Simulation summary

BaCaO2 (Pnma), Sc substituting for Ba, 1 in 8
functional: r²SCAN
unit-cell parameter a: 6.219 Å
b-axis length: 3.736 Å
cell parameter along the c axis: 12.09 Å
average distance from the dopant site to its 7 nearest neighbors: 2.677 Å
ΔV_atom/V_atom: -0.335 %

Mg7In2 (P-31m), (11-20) surface, 5.5 Å film
functional: MS0
remark: doubtful: the cells may differ in a second way, such as a distortion that only some of them made, so their differences needn't come from the stated change
work function Φ: 3.79 eV

V9W2 (C2/m)
functional: PET-OMat-S (machine-learned potential)
E_form: -0.03 eV/atom

TiSnTaS6 (Cm), neutral v_S (next to 2 Sn and 1 Ti), 27-atom supercell
functional: rVV10
density of electronic states g(E) within roughly 0.4 eV on either side of the Fermi level: 0.252 states/eV per atom

half-Heusler HoPdBi
functional: GGA-PBEsol
E_form: -0.90 eV/atom

YSb7 (Cm), middle pair
functional: r²SCAN
theoretical HOMO-LUMO gap: 0.035 eV

MgNb2Ir3(101) (P4/mmm), film thickness 11.3 Å
functional: r2SCAN+SOC
remark: doubtful: it includes the strain energy of another functional's geometry
surface energy σ: 2.46 J/m^2

Fe3Ni4Pd (Cmmm)
functional: RPA@PBEsol
remark: doubtful: it includes the strain energy of another functional's geometry
E_form: -0.08 eV/atom

KZn2BO3Br2 (R32), As_O, substituted fraction x = 1/12
functional: DD-RSH-CAM
theoretical HOMO-LUMO gap: 3.856 eV
net magnetic moment of the simulation cell (spin only): 1 μ_B
maximum site-projected spin moment: 0.263 μ_B

Cs2AsPS6 (Imm2)
functional: AM05
remark: doubtful: it includes the strain energy of another functional's geometry
mixing enthalpy with respect to Immm CsPS3 and Immm CsAsS3: 0.843 meV/atom

VMoC (P3m1), (11-20) surface, 7.4 Å film
functional: r²SCAN
density of electronic states g(E) within roughly 0.2 eV on either side of the Fermi level: 0.824 states/eV per atom

Co6Hf2ZrSi6 (C2/m), Pt_Co (site 2 of 2), substituted fraction x = 1/12
functional: SG4
density of electronic states g(E) within roughly 0.4 eV on either side of the Fermi level: 0.552 states/eV per atom

Th2NBiO (I-4m2), S_N, substituted fraction x = 1/5
functional: HSE
theoretical largest gap near EF: 0.722 eV
theoretical HOMO-LUMO gap: 0.000 eV

CoPtCu5 (Cm)
functional: r²SCAN
net spin moment: 0.26 μB per atom

RbZnI3 (C2/m), (001) surface, 17.5 Å film
functional: EV93
electron affinity χ: 2.00 eV

HfTiS2Se2 (Pm)
functional: r2SCAN+D3(BJ)
average interlayer spacing: 5.977 Å

Mo3Al8 (C2/m), vanadium atom occupying a Mo lattice site (11-fold site), substituted fraction x = 1/9
functional: r2SCAN+SOC
density of electronic states g(E) within roughly 0.4 eV on either side of the Fermi level: 0.256 states/eV per atom

NbNiGe(100) (Pnma), film thickness 9.4 Å
functional: GGA-PBEsol
density of electronic states g(E) within roughly 0.2 eV on either side of the Fermi level: 0.925 states/eV per atom

LaBr2 (R3m)
functional: vdW-DF-C09
density of electronic states g(E) within roughly 0.2 eV on either side of the Fermi level: 1.414 states/eV per atom
avg. Fermi velocity vF: 1.201 10⁵ m/s

Mn7FeAl8 (Fd-3m), distant pair
functional: GGA-PBEsol
density of electronic states g(E) within roughly 0.4 eV on either side of the Fermi level: 0.903 states/eV per atom
spin polarisation in the vicinity of the Fermi level: -67.14 %
net magnetic moment of the simulation cell (spin only): 26.81 μ_B
maximum site-projected spin moment: 2.246 μ_B
defect–defect interaction energy (negative if attractive): 0.139 eV

W3Cu2Al4 (C2/m)
functional: SevenNet-l3i5 (machine-learned potential)
mean atomic volume: 14.5 Å3/atom

Al2CO (I-42d)
functional: SevenNet-l3i5+D3(BJ) (machine-learned potential)
E_form: -1.30 eV/atom

RbEuS2 (R-3m)
functional: GGA-PBEsol
net spin moment: 1.50 μB per atom

TaW5(100) (C2/m), film thickness 19.0 Å
functional: r2SCAN+SOC
remark: doubtful: it includes the strain energy of another functional's geometry
surface energy σ: 4.35 J/m^2